Simulation summary

Formula  Space group  System  Method  Mean outward relaxation of the nearest neighbours around the defect [angstrom]  Maximum atomic displacement in the host lattice [angstrom]
Nb2Mo2SSe7  P3m1  neutral Mo-on-Se antisite (site 1 of 7), 36-atom cell  rev-vdW-DF2  -0.161  0.162